| Compound | Symmetry | experiment | Functional | Remark | Mean electron effective mass [m_e] |
|---|---|---|---|---|---|
| ordered K0.5Na0.5Mg0.75Zn0.25P | No. 42 | - | mBEEF | - | 0.25 |
| ordered Mg0.125Cd0.25Zn0.625Se | No. 156 | - | mBJ | - | 0.20 |
| BaTiAs2O8 | No. 164 | - | r2SCAN+rVV10 | doubtful | 1.06 |
| Tl3H2F | No. 139 | - | HSE06 | doubtful: it relaxed to a cell whose proportions differ from the given one's by over 8% | 0.35 |
| ordered Ba0.5Sr0.5Cl2 | No. 166 | - | LDA | - | 0.38 |
| Cd2SnO4 | No. 12 | Cd2SnO4 (phase not stated): electron mass 0.34 m_e (film, 298 K, degenerate n-type, sputtered, method of four coefficients) | r2SCAN+D3(BJ)-ATM | - | 0.20 |
| Cs2HfBr4I2 | No. 139 | - | r²SCAN | doubtful | 1.42 |
| ordered Mg0.5Cd0.25Zn0.25Te0.75Se0.25 | No. 25 | - | LDA | - | 0.12 |
| PbSiS2Se2 | No. 5 | - | r²SCAN | - | 0.55 |
| Na3Sr3P2Sb | No. 189 | - | r²SCAN | - | 0.26 |
| GaSbSe4 | No. 112 | - | EV93 | - | 1.51 |
| CaLi4P2 | No. 166 | - | r2SCAN+SOC | - | 0.45 |
| ZnAt2 | P42/nmc | - | rVV10 | - | 0.11 |
| ZnTl2SiP4 | No. 121 | - | mTASK | - | 0.15 |
| Cs3CuF6 | No. 2 | - | HISS | doubtful | 2.68 |
| CaInICl2 | No. 36 | - | r²SCAN | - | 1.66 |
| CaSiAs2 | No. 122 | - | GLLB-SC | - | 0.48 |
| Pb2WO5 | No. 15 | - | PBEsol | - | 0.50 |
| Ag2CdGeS2Se2 | No. 42 | - | LAK | - | 0.14 |
| BePb4SSe4 | No. 160 | - | HSE06 | - | 0.70 |
| CdBe3S2Te2 | No. 6 | - | r²SCAN | - | 0.25 |
| Cd2GeTe4 | No. 82 | - | optB88-vdW | doubtful: the gap is so narrow that the bands may be inverted | 0.05 |
| In2Ga3AsP4 | Imm2 | - | HSE06 | - | 0.10 |
| RbInGeBr6 | No. 149 | - | MS0 | - | 0.87 |